compound  space group  functional  spin moment at the Cr site [μ_B]  measured
L12 CrPt3  Pm-3m  DFT (PBE)  2.74  ordered moment = 2.22 μB (for Cr, 300 K, ordered alloy)
CrP4  C2/c  AM05  0.00  -
chromium gallium carbide Cr2GaC  P6_3/mmc  DFT (PBE)  0.64  -
pseudo-hollandite TlCr5Se8  -  MS2  2.70  -